First-principles data

crystal & space group & system & functional & remark & result \\
\hline
Cu$_2$AgRu & - & (11$\bar{2}$0)-oriented film, ≈8-Å-thick layer & LDA & - & mean density of states in a window of roughly ±0.2 eV centred on E$_F$ 0.799 states/eV per atom \\
Cu$_2$IrMg$_3$(10$\bar{1}$0) slab & P$\bar{3}$m1, trigonal & 7.6 Å thick & LDA & doubtful & mean density of states in a window of roughly ±0.2 eV centred on E$_F$ 0.347 states/eV per atom \\
Ga$_2$Mn$_2$Sc$_2$C(100) slab & C2/m, monoclinic & 13.0 Å thick & r²SCAN+rVV10 & doubtful: the run may have ended in a false, metastable or unconverged electronic or spin state & mean density of states in a window of roughly ±0.2 eV centred on E$_F$ 0.683 states/eV per atom; degree of spin polarisation around E$_F$ -10.43 % \\
Al$_3$AuLa$_3$Si$_2$(10$\bar{1}$0) slab & P$\bar{6}$2m, hexagonal & 12.5 Å thick & HSE06 & - & mean density of states in a window of roughly ±0.2 eV centred on E$_F$ 0.315 states/eV per atom \\